Simulation summary

N$_{2}$H$_{4}$* → 2 NH$_{2}$* on NH-precovered Ru(10$\bar{1}$5) (8.9 NH/nm²) (lateral cell area: 1.35 nm²) was studied in r2SCAN+rVV10//rev-vdW-DF2 (remark: the same calculation in rev-vdW-DF2 missed its lab check on clean surfaces' barriers; the layer rearranges into a higher form than its reference, and a lower one may exist; any barrier to entering the layer is left out), where its E$_{TS}$ relative to the gas-phase reactant equals -0.56 eV.
Within rev-vdW-DF2, the reaction Rh(C2H4)2(acac)* → Rh(CH3C(O)CHC(CH2)O)(C2H4)2* + H* on Rh(111) precovered with 10.2 O per nm² (1.57 nm² cell, acac: acetylacetonate) (remark: this method missed its lab check on clean surfaces' barriers; any barrier to entering the layer is left out) is found to have an E$_{TS}$ relative to the gas-phase reactant of -0.27 eV.
N$_{2}$H$_{4}$* dissociation to 2 NH$_{2}$* on Mo(110) with 2.3 ethylcyclopentadienyl (EtCp) per nm² (lateral cell area: 1.75 nm²) was studied in r2SCAN+rVV10//rev-vdW-DF2 (remark: the same calculation in rev-vdW-DF2 missed its lab check on clean surfaces' barriers; any barrier to entering the layer is left out), where its E$_{TS}$ relative to the gas-phase reactant equals -0.78 eV.